First-principles data

formula; space group; system; functional; computed min. direct gap [eV]
cubic perovskite calcium hafnate; -; under 2 GPa; GW (G₀W₀@LDA); 5.746
Ca2ZrPbO6; Fm-3m; -; PBE; 3.028
SnGeSi2O8; Cmm2; -; r2SCAN; 3.193
Cu2TaNbO6; R3; on the lattice of Na2TaNbO6; RPBE; 1.194